1. (1 1 0) tetragonal Mg₃ZnO₄ surface (P4/mmm, #123), 4.2 Å film: PBE electron affinity 2.60 eV